{"formula": "C12H11CdCl2N5O3", "sg": "P-1", "xc": "r2SCAN+rVV10", "second-order elastic constant C45 [GPa]": 6.0, "second-order elastic constant C46 [GPa]": -4.9, "second-order elastic constant C56 [GPa]": -3.9}
{"formula": "Bi2Te2O5(TeO3)2", "sg": "P21/c", "xc": "DFT-r2SCAN", "second-order elastic constant C11 [GPa]": 86.4, "second-order elastic constant C12 [GPa]": 27.7, "second-order elastic constant C13 [GPa]": 15.5, "second-order elastic constant C22 [GPa]": 77.2, "second-order elastic constant C23 [GPa]": 23.0, "second-order elastic constant C33 [GPa]": 73.9}
{"formula": "SrMnFeC2", "sg": "I-4m2", "xc": "DFT-r2SCAN", "second-order elastic constant C11 [GPa]": 237, "second-order elastic constant C12 [GPa]": 15.1, "second-order elastic constant C13 [GPa]": 42.0, "second-order elastic constant C33 [GPa]": 166, "second-order elastic constant C44 [GPa]": 28.6, "second-order elastic constant C66 [GPa]": 109}
{"formula": "HfNiAl2", "sg": "Cmcm", "xc": "DFT-r2SCAN", "second-order elastic constant C11 [GPa]": 258, "second-order elastic constant C12 [GPa]": 56.8, "second-order elastic constant C13 [GPa]": 134, "second-order elastic constant C22 [GPa]": 285, "second-order elastic constant C23 [GPa]": 94.7, "second-order elastic constant C33 [GPa]": 195}
{"formula": "boron diselenide", "sg": "P21/c", "xc": "r2SCAN+rVV10", "second-order elastic constant C11 [GPa]": 25.9, "second-order elastic constant C12 [GPa]": 10.4, "second-order elastic constant C13 [GPa]": 6.6, "second-order elastic constant C22 [GPa]": 91.6, "second-order elastic constant C23 [GPa]": 2.8, "second-order elastic constant C33 [GPa]": 19.4}
{"formula": "Ti4MnCo3", "sg": "P4/mmm", "xc": "DFT-r2SCAN", "second-order elastic constant C11 [GPa]": 314, "second-order elastic constant C12 [GPa]": 96.4, "second-order elastic constant C13 [GPa]": 97.9, "second-order elastic constant C33 [GPa]": 303, "second-order elastic constant C44 [GPa]": 75.4, "second-order elastic constant C66 [GPa]": 78.1}
{"formula": "ZnMnO(AsO4)", "sg": "Pnma", "xc": "r2SCAN+U", "second-order elastic constant C11 [GPa]": 69.7, "second-order elastic constant C12 [GPa]": 36.1, "second-order elastic constant C13 [GPa]": 43.9, "second-order elastic constant C22 [GPa]": 128, "second-order elastic constant C23 [GPa]": 76.4, "second-order elastic constant C33 [GPa]": 170}
{"formula": "La2InGe", "sg": "Amm2", "xc": "DFT-r2SCAN", "second-order elastic constant C11 [GPa]": 106, "second-order elastic constant C12 [GPa]": 39.0, "second-order elastic constant C13 [GPa]": 30.9, "second-order elastic constant C22 [GPa]": 93.3, "second-order elastic constant C23 [GPa]": 37.9, "second-order elastic constant C33 [GPa]": 109}
{"formula": "Lu11Y5O24", "sg": "P1", "xc": "DFT-r2SCAN", "second-order elastic constant C44 [GPa]": 73.5, "second-order elastic constant C55 [GPa]": 67.5, "second-order elastic constant C66 [GPa]": 67.8, "second-order elastic constant C14 [GPa]": -0.4, "second-order elastic constant C15 [GPa]": 0.0, "second-order elastic constant C16 [GPa]": -0.2}
{"formula": "TbMn2Si2", "sg": "I4/mmm", "xc": "DFT-r2SCAN", "second-order elastic constant C11 [GPa]": 145, "second-order elastic constant C12 [GPa]": 52.6, "second-order elastic constant C13 [GPa]": 41.2, "second-order elastic constant C33 [GPa]": 193, "second-order elastic constant C44 [GPa]": 90.6, "second-order elastic constant C66 [GPa]": 80.0}
{"formula": "Pd9SnSb2", "sg": "P4/mmm", "xc": "DFT-r2SCAN", "second-order elastic constant C11 [GPa]": 214, "second-order elastic constant C12 [GPa]": 132, "second-order elastic constant C13 [GPa]": 135, "second-order elastic constant C33 [GPa]": 214, "second-order elastic constant C44 [GPa]": 54.5, "second-order elastic constant C66 [GPa]": 54.7}
{"formula": "Ca2NiNbO6", "sg": "P21/m", "xc": "r2SCAN+U", "second-order elastic constant C11 [GPa]": 252, "second-order elastic constant C12 [GPa]": 110, "second-order elastic constant C13 [GPa]": 104, "second-order elastic constant C22 [GPa]": 288, "second-order elastic constant C23 [GPa]": 109, "second-order elastic constant C33 [GPa]": 248}